Simulation summary

crystal, symmetry, system, functional, average distance from each atom to its closest neighbor [Å], extent of the slab's atomic coordinates along the surface normal [Å], minimum atomic pair distance r_min [Å]
Mg4Co, C2/c, "(001) surface, 11.7 Å film", PBEsol, 2.503, 10.48, 2.230
(001) monoclinic Mo8NbTa2 surface, C2/m, film 13.7 angstroms in thickness, r2SCAN, 2.669, 12.73, 2.489